Within r²SCAN+D3(BJ)-ATM, LiNbO3-type GeO₃Zn in R3c, #161 (remark: without LO-TO splitting) is found to have a maximum zone-center phonon frequency (no LO-TO splitting) of 758 cm^-1.
AgSn in Amm2, #38 was studied in HSE06 hybrid DFT, where its mean density of states in a window of roughly ±0.2 eV centred on EF equals 0.302 states/eV per atom.
AgGaSe₂ in P4̄m2, #115 was studied in HISS, where its computed VBM–CBM gap equals 1.39 eV. When AgGaSe2 (chalcopyrite, I-42d) is measured, the band gap is 1.8 eV (298 K).
Within rVV10, Br₂I₂LaO₄Y₃ in I4mm, #107 is found to have a harmonic mean of the directional hole effective masses of 0.855 mₑ, a shear modulus (VRH average) of 24.73 GPa, an isotropic Young's modulus in the Voigt–Reuss–Hill (VRH) scheme of 61.20 GPa, a highest phonon frequency at q = 0 for the cell used in the calculation of 566.4 cm^-1, a formation energy referenced to the P4mm phases of Y₂O₂BrI and La₂O₂BrI of 4.911 meV/atom and a Poisson's ratio (Voigt–Reuss–Hill average) of 0.237.
AsCsF₆ in R3̄m, #166 was studied in r2SCAN meta-GGA, where its lowest optical phonon frequency at Γ (imaginary shown as negative) equals 45.98 cm^-1.
CGeSn₂ in P6₃mc, #186 (-1.2% biaxial strain in the (10-10) plane) was studied in LDA+SOC, where its mean density of states in a window of roughly ±0.2 eV centred on EF equals 0.190 states/eV per atom.
Ga₂In₃P₂Sb₃ in R3m, #160 (-0.5% uniaxial strain along [0001]) was studied in r2SCAN meta-GGA, where its lowest optical phonon frequency at Γ (imaginary shown as negative) equals 29.01 cm^-1.
HfPtSSe₃ in P3m1, #156 was studied in r²SCAN+D3(BJ), where its lowest optical phonon frequency at Γ (imaginary shown as negative) equals 22.75 cm^-1.
Co₃Nb₂Ni₃ in C222, #21 was studied in MS0, where its ΔHf equals -0.26 eV/atom.
Within PET-MAD-S 1.6+D3(BJ) (machine-learned potential), AgCl₄In in I4̄, #82 (at 3 GPa) is found to have an atomic volume of 24.5 Å³/atom.
Within SevenNet-l3i5 (machine-learned potential), Mg2AsSbO6 in R-3 is found to have an atomic volume of 12.2 Å³/atom.
As₂GaIn₅Sb₄ in C2, #5 was studied in r²SCAN+D3(BJ)-ATM+SOC (remark: doubtful: the gap is so narrow that the bands may be crossed or inverted), where its computed smallest direct gap equals 0.051 eV.
Within OFR2, Cu₂Pd₃Pt₃ in Immm, #71 is found to have a mean density of states in a window of roughly ±0.4 eV centred on EF of 1.220 states/eV per atom and a formation energy referenced to the P4/mmm phases of Pt₃Cu and Pd₃Cu of -21.60 meV/atom.
A15 NiV₃ was studied in PET-OMAD-S (machine-learned potential), where its polycrystalline longitudinal elastic wave velocity vl equals 6.834 km/s, its S-wave velocity of the polycrystalline material equals 3.759 km/s and its Debye temperature (elastic) equals 542.0 K.
Within DFT-LDA, In2SnGeTe4 in P2/m is found to have a computed VBM–CBM gap of 0.00 eV.
KAg3HfSe4 in P-43m was studied in PET-OMat-S (machine-learned potential), where its ΔHf equals -0.76 eV/atom.
SrSnHgO2Br2 in Cm (on the lattice of SrSnHgO2Cl2) was studied in mTASK, where its computed VBM–CBM gap equals 3.15 eV.
Within r2SCAN meta-GGA, AlIn₃P₂Sb₂ in Cm, #8 is found to have an atomic volume of 28.5 Å³/atom.
Within DFT (PBEsol), CaO₆PtSrTi in I4̄, #82 is found to have a highest phonon frequency at q = 0 for the cell used in the calculation of 794.7 cm^-1.
AsTa₂ in P6̄2m, #189 was studied in DFT (PBEsol), where its ΔHf equals -0.34 eV/atom.
La2PtPdP2 in P-6m2 (-2% biaxial strain in the (0001) plane) was studied in DFT-LDA (remark: doubtful), where its strain-induced change in total energy equals 14.53 meV/atom.
BaCaAu2Ag2 in P-3m1 (at 4 GPa) was studied in r²SCAN+D3(BJ), where its mean density of states in a window of roughly ±0.2 eV centred on EF equals 0.285 states/eV per atom.
Within r2SCAN meta-GGA, C₂GeSi₅ in P3m1, #156 is found to have a computed VBM–CBM gap of 0.00 eV.
Within r2SCAN meta-GGA, IrCu in P4/nmm (on the lattice of AgCu) is found to have an average nearest-neighbor distance ⟨dNN⟩ of 2.655 Å and a mean distance d_avg of the 13 nearest atoms from the Ir site of 2.805 Å.